First-principles data

Compound, Case, Method, Remark, Result
a-InGaZnO₄ (cooling rate 3 K/ps), "In atom (neighbours O at 2.03, 2.19, 2.24, 2.26, 2.29 and 2.30 Å; nearest metal Zn at 3.21 Å; 2.68 Å from the defect) at interstitial H (charge +1; as a hydroxyl; nearest metals Ga at 2.5 Å, Ga at 2.6 Å, In at 2.6 Å, In at 2.7 Å and In at 2.7 Å)", LAK on r2SCAN geometries, "such values missed their lab check, which had only other elements; a learned potential made the glass", ¹¹⁵In NQCC (C_Q) -211 MHz; quadrupolar asymmetry parameter ηQ 0.79
"amorphous mixed oxide of indium, gallium and zinc in the atomic proportions 10:1:1", "In atom (bonded to 6 O; 3.64 Å from the defect) at interstitial H (charge -1; as a hydroxyl; nearest metals Zn at 2.3 Å, Ga at 2.4 Å, In at 2.6 Å, In at 2.6 Å and In at 2.9 Å)", HSE06 on r2SCAN geometries, "such values missed their lab check, which had only other elements; a learned potential made the glass; it may ionize in a larger cell; metals trap two of the electrons, and in HSE06 such forms are almost never as stable as charge +1; includes a lasting rearrangement of the glass; the sign means little, as η is near 1", ¹¹⁵In NQCC (C_Q) -128 MHz